PBE run on B1 ZrC, +3% axial strain in the [001] direction finished: theoretical band gap = 0.0 eV
PET-MAD-S 1.6 (machine-learned potential) run on monoclinic WMoTe4 (space group Cm, no. 8) (remark: doubtful: it includes the strain energy of another functional's geometry) finished: formation energy = -0.2 eV/atom
MACE-MPA-0 (machine-learned potential) run on tetragonal TiTaRuCo (space group P4mm, no. 99), (110) plane strained biaxially by +3% finished: energy relative to the unstrained cell = 17.75 meV/atom, mean in-plane stress, positive in tension = 6.326 GPa
PBEsol run on orthorhombic Hg2CuP (space group Cmcm, no. 63) (remark: doubtful) finished: density of states within about 0.2 eV of the Fermi level = 0.345 states/eV per atom
SevenNet-l3i5 (machine-learned potential) run on PtPdSi (space group P-62m), -1.5% biaxial strain in the (0001) plane (remark: without LO-TO splitting) finished: highest zone-center phonon = 369 cm-1
PET-OMat-S (machine-learned potential) run on tetragonal InAl2NSb2 (space group I-4m2, no. 119) finished: volume = 23 Å³/atom
PBEsol run on Li3TaO4 (space group Pmn21) finished: density = 4.962 g/cm³, mean distance to the nearest neighbour = 1.896 Å, lattice constant a = 6.568 Å, lattice constant b = 5.659 Å, mean distance from the Ta site to its 4 nearest neighbours = 1.864 Å
PBE run on cubic Na2TiCl6 (space group Fm-3m, no. 225) (remark: without LO-TO splitting) finished: highest zone-center phonon = 328 cm-1